DFT results

At the r2SCAN+rVV10 on rev-vdW-DF2 geometries level, an ordered monolayer of the thiol C12H26S (R-SH → RS* + ½ H2, R = dodecyl) on pristine (110) facet of W (grafting density 4.72 molecules/nm², 1 per simulation cell) (remark: this kind of calculation missed its lab check; such changes were mostly too negative) shows a work function shift ΔΦ on coating of -2.40 eV.